DFT results

At the DFT-PBE level, fluorite-type lanthanum dihydride (+1.5% uniaxial deformation along [001]) (remark: without LO-TO splitting) shows a maximum zone-center phonon frequency (no LO-TO splitting) of 934 1/cm.

At the MACE-MPA-0 (machine-learned potential) level, AuGaS2 [C2/m] (remark: without LO-TO splitting) shows a maximum zone-center phonon frequency (no LO-TO splitting) of 273 1/cm.

According to PET-OMat-S (machine-learned potential), LaAlPb [I4_1md] (remark: without LO-TO splitting) has a maximum zone-center phonon frequency (no LO-TO splitting) of 288 1/cm.

At the DFT (LDA) level, LaPd2As2 [I4/mmm] (-1% biaxial strain in the (001) plane) (remark: without LO-TO splitting) shows a maximum zone-center phonon frequency (no LO-TO splitting) of 243 1/cm.

According to PBE+D3(BJ), bismuth oxyselenide [I4/mmm] (-3% uniaxial deformation along [001]) (remark: without LO-TO splitting) has a maximum zone-center phonon frequency (no LO-TO splitting) of 444 1/cm.

According to PET-OMat-S (machine-learned potential), a 2D slab of carbon (-1.6% in-plane biaxial strain) (remark: without LO-TO splitting) has a maximum zone-center phonon frequency (no LO-TO splitting) of 1652 1/cm.

According to DFT-PBEsol, ordered Hg0.25Zn0.75S [Pm] (at 6 GPa) (remark: without LO-TO splitting) has a maximum zone-center phonon frequency (no LO-TO splitting) of 376 1/cm.

According to DFT-PBE, Ga3P2As [P3m1] (on the lattice of In3P2As) (remark: without LO-TO splitting) has a maximum zone-center phonon frequency (no LO-TO splitting) of 271 1/cm.

According to PET-OMAD-S (machine-learned potential), VW4Si10 [I4/mmm] (remark: without LO-TO splitting) has a maximum zone-center phonon frequency (no LO-TO splitting) of 424 1/cm.

At the DFT-PBEsol level, wurtzite cadmium selenide [P6_3mc] ((11-20) biaxial strain, ε = -0.8%) (remark: without LO-TO splitting) shows a maximum zone-center phonon frequency (no LO-TO splitting) of 188 1/cm.

At the rigid-ion Morse (force field) level, ordered Ge0.5Si0.5O2 [Cmmm] (+2.4% uniaxial deformation along [001]) (remark: without LO-TO splitting) shows a maximum zone-center phonon frequency (no LO-TO splitting) of 995 1/cm.

At the DFT-PBE level, ordered Ga0.5Al0.5As0.5Sb0.5 [Pmm2] (lattice parameters set to GaAlPSb values) (remark: without LO-TO splitting) shows a maximum zone-center phonon frequency (no LO-TO splitting) of 362 1/cm.

At the DFT-PBE level, GaAlP2 [P-4m2] (-0.75% uniaxial strain along [100]) (remark: without LO-TO splitting) shows a maximum zone-center phonon frequency (no LO-TO splitting) of 426 1/cm.

At the PBE+D3(BJ) level, hexagonal sodium antimonide [P6_3/mmc] ((0001) biaxial strain, ε = +1.5%) (remark: without LO-TO splitting) shows a maximum zone-center phonon frequency (no LO-TO splitting) of 210 1/cm.

According to SevenNet-l3i5 (machine-learned potential), Mg6S3Se2Te [P4/mmm] (remark: without LO-TO splitting) has a maximum zone-center phonon frequency (no LO-TO splitting) of 292 1/cm.

According to DFT-PBEsol, Ba2TiPbO6 [Amm2] (remark: without LO-TO splitting) has a maximum zone-center phonon frequency (no LO-TO splitting) of 682 1/cm.

According to DFT-PBE, CaY [Pm-3m] (-3% strain along [110], no Poisson relaxation) (remark: without LO-TO splitting) has a maximum zone-center phonon frequency (no LO-TO splitting) of 185 1/cm.

At the DFT (r2SCAN) level, ordered Mg0.75Zn0.25O [Pm-3m] (at 15 GPa) (remark: without LO-TO splitting) shows a maximum zone-center phonon frequency (no LO-TO splitting) of 590 1/cm.

At the PBE+D3 level, Ba2PSbO6 [Fm-3m] (remark: without LO-TO splitting) shows a maximum zone-center phonon frequency (no LO-TO splitting) of 656 1/cm.

At the MACE-MPA-0 (machine-learned potential) level, ordered GaTe0.5S0.5 [P4/mmm] (remark: without LO-TO splitting) shows a maximum zone-center phonon frequency (no LO-TO splitting) of 148 1/cm.

At the DFT-PBEsol level, ZrTiCo2Bi2 [P-4m2] (remark: without LO-TO splitting) shows a maximum zone-center phonon frequency (no LO-TO splitting) of 251 1/cm.

According to MACE-MPA-0 (machine-learned potential), PtNi3GeSi3 [Pm] (remark: without LO-TO splitting) has a maximum zone-center phonon frequency (no LO-TO splitting) of 362 1/cm.

According to MACE-MPA-0 (machine-learned potential), BaPbZr2O6 [Pmm2] (remark: without LO-TO splitting) has a maximum zone-center phonon frequency (no LO-TO splitting) of 690 1/cm.

According to DFT-PBE, LuNi2Ge2 [I4/mmm] (remark: without LO-TO splitting) has a maximum zone-center phonon frequency (no LO-TO splitting) of 260 1/cm.

According to DFT-PBEsol, ScVMo2 [P2/m] ((010) biaxial strain, ε = -1.5%) (remark: without LO-TO splitting) has a maximum zone-center phonon frequency (no LO-TO splitting) of 301 1/cm.

At the DFT (LDA) level, Cu2SeTe [P-6m2] (+0.8% uniaxial strain along [0001]) (remark: without LO-TO splitting) shows a maximum zone-center phonon frequency (no LO-TO splitting) of 196 1/cm.

At the DFT (LDA) level, AgCu2In [P4/mmm] (remark: without LO-TO splitting) shows a maximum zone-center phonon frequency (no LO-TO splitting) of 198 1/cm.

At the DFT-PBEsol level, barium zinc fluoride [Cmc2_1] (+0.5% uniaxial deformation along [100]) (remark: without LO-TO splitting) shows a maximum zone-center phonon frequency (no LO-TO splitting) of 468 1/cm.

At the PET-MAD-S 1.6 (machine-learned potential) level, ZnGeCS [Pmm2] (remark: without LO-TO splitting) shows a maximum zone-center phonon frequency (no LO-TO splitting) of 713 1/cm.

At the AM05 level, hcp cobalt [P6_3/mmc] ((0001) biaxial strain, ε = +1.6%) (remark: without LO-TO splitting) shows a maximum zone-center phonon frequency (no LO-TO splitting) of 273 1/cm.

According to DFT-PBE, rock-salt YP [Fm-3m] (remark: without LO-TO splitting) has a maximum zone-center phonon frequency (no LO-TO splitting) of 239 1/cm.

At the SevenNet-l3i5 (machine-learned potential) level, fluorite-type chromium dihydride (remark: not the ground state; without LO-TO splitting) shows a maximum zone-center phonon frequency (no LO-TO splitting) of 1322 1/cm.